1. (131) Sc6SiTe5 surface (space group C2/m), Sc termination above Sc4SiTe5: r2SCAN E_vac − E_F 3.4 eV
2. 4H-SiC (space group P6_3mc), Ga incorporated on the C sublattice, 2b site at fractional coordinates 1/3, 2/3, 0.44, optimal growth conditions for forming this defect: r2SCAN with HSE06 band edges (remark: further charges may be stable) defect formation energy of the +3 charge state for E_F at the valence band edge 3.85 eV, defect formation energy of the +2 charge state for E_F at the valence band edge 3.97 eV, defect formation energy of the +1 charge state for E_F at the valence band edge 4.70 eV, defect formation energy of the 0 charge state for E_F at the valence band edge 6.02 eV, defect formation energy of the -1 charge state for E_F at the valence band edge 7.83 eV
3. Nb2PtSe4S2 (space group C2/m): r2SCAN+rVV10 layer thickness between outermost atomic planes 3.90 Å, interlayer spacing in the crystal 6.19 Å, d_min (interlayer, atom to atom) 3.48 Å
4. alpha-Bi2O3 (space group P2_1/c), F incorporated on the O sublattice, Wyckoff site 4e at 0.28, 0.2, 0.21, growth conditions giving the lowest defect formation energy: r2SCAN with HSE06 band edges defect formation energy of the +1 charge state for E_F at the valence band edge -1.69 eV, defect formation energy of the 0 charge state for E_F at the valence band edge 1.39 eV, defect formation energy of the -1 charge state for E_F at the valence band edge 3.90 eV
5. (100) C11H18CdO10 surface (space group P-1), O (out of H2O) termination above H (out of CH2), H (out of HO), CO2 (out of CHO2), H (out of CHO2), O (out of HO), CH (out of CH2), 2 H (out of H2O) and 2 C, from the bulk band edges: r2SCAN+rVV10 CBM depth below vacuum 2.0 eV
6. SrIn2Se4 (space group Fddd), missing In atom, lattice site 32h, frac. coords 0.09 0.0 0.95, in the growth limit where the defect forms most readily: r2SCAN+rVV10 with HSE06 band edges (remark: further charges may be stable) defect formation energy of the +1 charge state for E_F at the valence band edge 1.11 eV, defect formation energy of the 0 charge state for E_F at the valence band edge 2.37 eV, defect formation energy of the -1 charge state for E_F at the valence band edge 3.34 eV, defect formation energy of the -2 charge state for E_F at the valence band edge 4.76 eV, defect formation energy of the -3 charge state for E_F at the valence band edge 6.61 eV
7. LaCuxGa1−xO3 (x = 0.75) (space group R-3c), random-alloy phase: r2SCAN cell volume per atom 12 Å³ per atom
8. Ca5ZnO6 (space group C2/m), missing O atom, on the 8j site with fractional coordinates 0.24, 0.34, 0.75: r2SCAN with HSE06 band edges (remark: further charges may be stable) unpaired electron count at charge +2 0.00, unpaired electron count at charge +1 1, unpaired electron count at charge 0 0.00